First-principles data

With r2SCAN, we obtain for B2CoNiY in I-4m2 a formation energy of -0.51 eV per atom. Measurements on Al2Cu (θ, I4/mcm) find a formation enthalpy of -40.2 kJ/mol. Calculations on Al2Cu in Pnma with LDA yield a formation energy of -0.13 eV per atom. Calculations on LiMnSe2 in P-3m1 with r2SCAN yield a formation energy of -1.01 eV per atom. Calculations on Br2Cl2GeRb2 in I4/mmm with r2SCAN+rVV10 yield a formation energy of -1.54 eV per atom. With r2SCAN+rVV10, we obtain for KSeO2F in P21/m a formation energy of -1.69 eV per atom. With optB86b-vdW, we obtain for Al3PS3 in Pm a formation energy of -0.98 eV per atom. With r2SCAN, we obtain for As3LiSi6 in Cc a formation energy of -0.15 eV per atom. With r2SCAN, we obtain for Ni2CdIn8 in Cmmm a formation energy of -0.07 eV per atom. With HSE06, we obtain for AuHSr in P4/nmm a formation energy of -0.56 eV per atom. With r2SCAN, we obtain for K2Te in Fm-3m a formation energy of -1.23 eV per atom. With r2SCAN, we obtain for NaSbF4 in P2/c a formation energy of -2.63 eV per atom. Calculations on CuPt-ordered AlInP2 with r2SCAN+rVV10 yield a formation energy of -0.51 eV per atom. With r2SCAN, we obtain for Cs2F6Sn in Fm-3m a formation energy of -3.00 eV per atom. Calculations on Br3ClS in Pc with rev-vdW-DF2 yield a formation energy of -0.08 eV per atom. Calculations on B8O6Pt in P-3 with r2SCAN yield a formation energy of -1.36 eV per atom. Calculations on Rb2HgCl4 in P4/mmm with r2SCAN+rVV10 yield a formation energy of -1.64 eV per atom.